Computed values

| Formula | Method | Shortest W-W distance [Å] |
|---|---|---|
| Σ11 (113)[1-10] symmetric tilt grain boundary in bcc W | r2SCAN | 2.53 |